Calculated properties

a-InGaZnO (In:Ga:Zn = 1:3:6), O atom (bonded to 2 Ga and 1 Zn; 3.48 Å from the defect) at interstitial H (charge -1; as a hydroxyl; nearest metals Zn at 2.3 Å, Zn at 2.4 Å, Ga at 2.6 Å, Zn at 2.6 Å and In at 3.0 Å) by r²SCAN (remark: not checked against measurements; a learned potential made the glass; metals trap two of the electrons, and in HSE06 such forms are almost never as stable as charge +1; includes a lasting rearrangement of the glass; without the cell's charged background, about 0.2 eV higher per unit of positive charge; with the core hole its sign may differ) -> O 1s binding energy shift without final-state effects, relative to the O average in the defect-free film 0.21 eV, initial-state O 1s core-level shift (CLS) from the same atom's binding energy in the pristine structure -0.34 eV
a-InGaZnO (In:Ga:Zn = 1:4:1), Zn atom (bonded to 4 O; 2.98 Å from the defect) at an O vacancy (charge +2; the missing O was bonded to 3 Ga; nearest metals Ga at 2.3 Å, Ga at 2.3 Å, Ga at 2.9 Å, Zn at 3.0 Å and Ga at 3.0 Å) by r²SCAN (remark: not checked against measurements; a learned potential made the glass; includes a lasting rearrangement of the glass; without the cell's charged background, about 0.2 eV higher per unit of positive charge; with the core hole its sign may differ) -> Zn 1s binding energy shift without final-state effects, relative to the Zn average in the defect-free film -0.18 eV, initial-state Zn 1s core-level shift (CLS) from the same atom's binding energy in the pristine structure 0.05 eV
aqueous [Cu(C$_{3}$H$_{5}$O$_{3}$)(H$_{2}$O)$_{2}$] complex, T-shaped, singlet, ligand bound by 1 carboxyl O, protonated at alcohol O; ligand, in any protonation state: L-lactate by ωB97M-V/SMD//B3LYP-D4 with 12 explicit outer waters -> combined IAO charge of all outer-sphere H2O molecules -0.02 e
clean Cu(100), W atom (in Cl4W; bonded to 4 Cl, and to 3 Cu of the surface) of the adsorbed product of the step WCl5 → WCl4* + Cl*, coverage 0.99 per nm² by r²SCAN ΔSCF on r²SCAN+rVV10 geometries (remark: not checked against measurements; may be in another magnetic state; the product may have lower forms; less sure for a transition metal in a compound) -> E$_{B}$(W 4f7/2) + Φ(adsorbate-free surface) − E$_{B}$(W 4f7/2 of W bonded to 6 F in gas-phase WF$_{6}$) -9.96 eV, tungsten 4f7/2 chemical shift (initial-state part, relative to tungsten bonded to 6 F in WF$_{6}$ vapour, after adding the work function of the surface without adsorbates) -4.49 eV, final-state (FS) term of the W 4f7/2 CLS (ref. W bound to 6 F in WF$_{6}$ gas, adsorbate-free surface WF added) -5.47 eV
anatase TiO2 with 1 Y for Ti and 1 V for Ti in 16 formula units, lowest arrangement found, stress-free, space group P1 by r²SCAN+rVV10 (remark: not checked against measurements) -> V-site ECoN 4.5, maximum vanadium offset with respect to its site in the ideal structure 0.34 Å, mean bond distance around Y 2.189 Å, min. Y bond length 2.118 Å, Y-site ECoN 5.8, maximum yttrium offset with respect to its site in the ideal structure 0.08 Å
protolytic elimination of HF from RhCl3F3 + HCl to form RhCl4F2 in the gas phase by transition-state theory with Eckart tunneling on ωB97M-V//ωB97X-D3(BJ) (remark: this method missed its lab check on rates; a ground state's spin is unsure; a species has a lower, rearranged form; overstated, as the saddle lies below the reactants) -> base-10 logarithm of the high-pressure-limit probability of reaction per collision at 100 °C -0.1, base-10 logarithm of the high-pressure-limit probability of reaction per collision at 200 °C -0.5, base-10 logarithm of the high-pressure-limit probability of reaction per collision at 300 °C -0.9, base-10 logarithm of the high-pressure-limit probability of reaction per collision at 400 °C -1.3
InGaZnO4 (P2/m), N on O's site next to a vacancy of Zn, with its cations ordered, on the O site with 2 Ga + 2 Zn neighbours at a mean 1.99 Å, net spin 2 μB at charge +1 and 1 μB at charge 0 by DD-r²SCAN (remark: one charge is never the lowest (negative U)) -> generalized coordinate change ΔQ, charge states +1/0 3.05 amu^½ Å, ΔR$_{max}$ between charge states +1 and 0 0.17 Å
CH$_{2}$CNCH* fragmentation step giving CH$_{2}$CN* + CH* on a CoSi$_{2}$(110) slab with an Co/Si mixed termination by optB88-vdW//rev-vdW-DF2 (remark: not checked against measurements) -> surface reaction energy ΔE, each adsorbate in its own cell -0.16 eV
O vacancy with 2 added H atoms near the amorphous HfO$_{2}$/amorphous SiO$_{2}$ interface, 5.5 Å into the amorphous SiO2 from interface 1 by HISS (remark: one site in one model; a metastable level in HSE06; the same calculation in HSE06 missed its lab check) -> (+1/0) charge transition level above the VBM of amorphous HfO$_{2}$ 1.00 eV
CuAu-I ordered InGaAs$_{2}$ (P$\bar{4}$m2, #115), V$_{\mathrm{In}}$–Sn$_{\mathrm{In}}$, an ordered alloy, in its lowest form at each charge by HSE (remark: not checked against measurements) -> defect level E(-1/-2) − E$_{v}$, hydrostatic strain with ΔV/V₀ = -1.5% 0.460 eV, defect level E(-1/-2) − E$_{v}$, hydrostatic strain with ΔV/V₀ = +1.5% 0.451 eV, (-1/-2) charge transition level above the VBM at -2% biaxial strain in the (001) plane 0.486 eV, (-1/-2) charge transition level above the VBM at -1% strain under uniaxial stress along [100] of the tetragonal cell, most favorable defect orientation 0.466 eV, (-1/-2) charge transition level above the VBM at +1% strain under uniaxial stress along [100] of the tetragonal cell, most favorable defect orientation 0.455 eV
S-doped InN (P63mc, 2.78% of N sites substituted, 8.9×10²⁰ cm⁻³), periodic array of neutral dopants, at the undoped r2SCAN lattice, no spin-orbit coupling by r²SCAN (remark: not checked against measurements) -> Fermi level relative to the conduction band minimum of the undoped host at the same electron concentration with a jellium background 1.585 eV
elementary step Ru(acac)3* → Ru(CH$_{3}$C(O)CHC(CH$_{2}$)O)(acac)2* + H* on Ru(0001) with 13.2 Al nm⁻² preadsorbed, 1.59 nm² cell, acac: acetylacetonate by harmonic transition-state theory on RPBE//rev-vdW-DF2 (remark: the surface itself rearranges; the search may have missed a lower arrangement of the layer; may be too fast, as any rise to the separated fragments isn't counted; the reactant is unbound in this method, so this means little) -> log10(k$_{f}$/s⁻¹) at 200 °C 5.3, log10(k$_{f}$/s⁻¹) at 300 °C 6.6, log10(k$_{f}$/s⁻¹) at 400 °C 7.5
gas-phase protolysis Rh(C2H4)2Cp + CH3C(O)OH → Rh(CH3C(O)O)(C2H4)2 + CpH by transition-state theory with Eckart tunneling on ωB97M-V//ωB97X-D3(BJ) (remark: this method missed its lab check on rates; part of the path wasn't followed, so the barrier may be higher) -> decadic logarithm of the reaction rate constant in cm³ per molecule per second at 100 °C in the high-pressure limit -31.1, decadic logarithm of the reaction rate constant in cm³ per molecule per second at 200 °C in the high-pressure limit -27.9, decadic logarithm of the reaction rate constant in cm³ per molecule per second at 300 °C in the high-pressure limit -25.8, decadic logarithm of the reaction rate constant in cm³ per molecule per second at 400 °C in the high-pressure limit -24.3
polar orthorhombic (Pca21) Hf$_{0.25}$Zr$_{0.75}$O$_{2}$ with Si on 6.25% of the cation sites, stress-free, one quasi-random Zr23Hf7Si2O64 cell by r²SCAN+rVV10 (remark: a more distorted form of the stress-free polar phase is lower) -> effective coordination of Si atoms 5.2, mean bond length around Si 1.794 Å, effective coordination of Zr atoms 6.4, mean bond length around Zr 2.131 Å, effective coordination of Hf atoms 6.3, mean bond length around Hf 2.110 Å
α-quartz GeO2 (P3121), Hf on Ge's site next to interstitial H, charge 0, spin 1/2, about C1 symmetry, nucleus: O with 2 Ge at 1.73 to 1.78 Å, 1.78 Å from the atom with the most spin by HSE (remark: this charge is never the stable one) -> p-orbital spin population in the atom's PAW sphere 0.016 electrons
amorphous indium zinc oxide with an atomic In:Zn ratio of 1:1, In atom (neighbours O at 2.09, 2.14, 2.17, 2.23 and 2.46 Å; H at 1.83 Å; nearest metal Zn at 2.80 Å; 1.83 Å from the defect) at an O vacancy holding two H (charge 0; as two H on metals; the missing O was bonded to 3 In and 1 Zn; nearest metals Zn at 1.9 Å, In at 2.1 Å, In at 2.2 Å, In at 2.8 Å and In at 3.0 Å) by r²SCAN (remark: such values missed their lab check, which had only other elements; a learned potential made the glass; the sign means little, as η is near 1) -> ¹¹⁵In NQCC (C_Q) 218 MHz, EFG asymmetry parameter η 0.97